DFT results

Task: estimate the r2SCAN result for a neutral gallium vacancy in hexagonal YPd₃Ga₂ in No. 194.
Answer: M_tot(with vacancy) − M_tot(pristine) 0.00 Bohr magnetons

Q: What does r2SCAN give for tetragonal SmAg₄Cd₂ in No. 139?
A: The formation energy is -0.21 eV/atom.

Task: estimate the r²SCAN+rVV10 result for the (01-12) surface of SrBeSbH in P3m1.
Answer: E_surf 0.95 J/m^2

Q: What does r2SCAN give for cubic magnesium bismuthide (Mg₃Bi₂) in No. 206?
A: The atomic volume is 31.4 Å³ per atom.

Task: estimate the r2SCAN result for the (2 0 1̄) surface of monoclinic ZrTi₃N in No. 8.
Answer: r²SCAN ΔE_ads(F) -2.987 eV

Q: What does r2SCAN give for La7Ni3 in P63mc?
A: The formation energy is -0.20 eV/atom.

Task: estimate the r2SCAN result for the (301) surface of AgAu8 in I4/mmm.
Answer: E_surf 0.88 J/m^2

Task: estimate the r2SCAN result for monoclinic Pt₈Si₂P in No. 12.
Answer: mass per unit volume 16.64 g/cm^3, decomposition energy ΔEd (compound minus competing phases) 113 meV atom⁻¹, cohesive energy (E_coh) 5.75 eV/atom and electronic DOS g(EF) 0.40 per eV per atom

Task: estimate the the study of doping limits (r²SCAN+rVV10, against HSE06's band edges) result for tetragonal ordered Hg₀.₂₅Cd₀.₇₅Te in No. 121.
Answer: upper limit of the Fermi level under n-type doping, measured down from the CBM -0.10 eV and lowest Fermi level attainable by p-type doping, referenced to the VBM -0.22 eV

Task: estimate the LDA result for the (21-30) surface of HfZr in P-6m2.
Answer: E_surf 2.03 J/m^2

Task: estimate the r2SCAN result for a neutral silicon vacancy in hexagonal Ti₂Nb₂SiC₃ in No. 194 (under silicon-rich conditions).
Answer: energy of formation 1.09 eV

Task: estimate the r²SCAN+rVV10 result for rhombohedral BiScS₃ in No. 161.
Answer: formation energy -1.30 eV/atom

Q: What does r2SCAN give for helium in an interstitial position in monoclinic Zr₈CO₃ in No. 12?
A: The binding energy for single-He insertion is -2.27 eV, the relaxation volume of one He interstitial is 4.3 Å^3 and the difference in total cell magnetic moment (with minus without one interstitial He atom) is 0.00 Bohr magnetons.

Task: estimate the r2SCAN result for the (011̄5) surface of rhombohedral Mg₃Ag₄In in No. 166.
Answer: work function 4.00 eV

Q: What does r2SCAN give for Pb4Ti3TeO13 in R3m?
A: The mass per unit volume is 7.81 g/cm^3, the decomposition energy ΔEd (compound minus competing phases) is -9 meV atom⁻¹ and the cohesive energy (E_coh) is 5.25 eV/atom.

Task: estimate the r2SCAN result for monoclinic Re₁₂Rh₆Pt₄₈N in No. 12 (nonmagnetic calculation).
Answer: atomic volume 14.9 Å³ per atom

Task: estimate the r²SCAN+rVV10 result for orthorhombic Cu₂CdGeTe₂S₂ in No. 42.
Answer: shear modulus of elasticity 24 GPa and tensile modulus 64 GPa

Task: estimate the r²SCAN+rVV10 result for monoclinic Cu₂InSe₃ in No. 9.
Answer: net magnetization 0.00 Bohr magnetons per atom

Task: estimate the r2SCAN result for the (112) surface of La3Mg4Rh4 in Immm (remark: perhaps lowered by a distortion).
Answer: E_surf 0.88 J/m^2

Task: estimate the HSE06 result for trigonal Y₈Sc₁₈GaN₂₇ in No. 156.
Answer: calculated band-gap energy 1.07 eV

Task: estimate the HSE06 result for trigonal CaZn₂As₂ in No. 164.
Answer: calculated min. direct gap 1.32 eV and calculated energy gap including spin-orbit interaction 1.19 eV

Task: estimate the HSE06 result for rhombohedral K₂TiTeO₆ in No. 146.
Answer: calculated min. direct gap 4.23 eV, calculated energy gap including spin-orbit interaction 4.19 eV, mass per unit volume 3.93 g/cm^3 and decomposition energy ΔEd (compound minus competing phases) -10 meV atom⁻¹

Task: estimate the r2SCAN result for interstitial B in Mg2InSbN4 in Pmn21 (remark: may include the filling of a band, with the framework broken).
Answer: binding energy for single-B insertion -1.85 eV

Task: estimate the the study of adsorption in BEEF-vdW (on RPBE's structures) result for the (1 1 0) surface of cubic Co₂InSn in No. 225.
Answer: standard deviation of the oxygen adsorption energy over the BEEF-vdW ensemble 0.35 eV

Q: What does r2SCAN give for monoclinic SiSeS in No. 14?
A: The r2SCAN-calculated ε_inf is 4.75.

Task: estimate the r²SCAN+rVV10 result for triclinic YAl₇Si₁₆O₄₀(O₂)₄ in No. 1.
Answer: mass per unit volume 2.80 g/cm^3, decomposition energy ΔEd (compound minus competing phases) 112 meV atom⁻¹ and cohesive energy (E_coh) 6.29 eV/atom

Q: What does r2SCAN give for monoclinic La₃Ni₂Zn in No. 14?
A: The mass per unit volume is 7.19 g/cm^3, the decomposition energy ΔEd (compound minus competing phases) is 22 meV atom⁻¹, the cohesive energy (E_coh) is 4.02 eV/atom and the electronic DOS g(EF) is 0.75 per eV per atom.

Q: What does r2SCAN give for the (1 1 0) surface of triclinic ordered ZrW₀.₂₅Mo₁.₇₅O₈ in No. 1?
A: The E_surf is 0.66 J/m^2.

Q: What does r²SCAN0 give for monoclinic Y₈OsSi₇O₂₈ in No. 8?
A: The calculated band-gap energy is 4.04 eV.

Q: What does HSE06 give for CuGe12Si16As3 in P1?
A: The calculated min. direct gap is 0.73 eV and the calculated energy gap including spin-orbit interaction is 0.48 eV.

Task: estimate the r2SCAN result for orthorhombic Sr₂NiRh in No. 38.
Answer: atomic volume 26.5 Å³ per atom

Q: What does r2SCAN give for monoclinic In₇OsAs₈S₃₂ in No. 5?
A: The shear modulus of elasticity is 10 GPa and the tensile modulus is 26 GPa.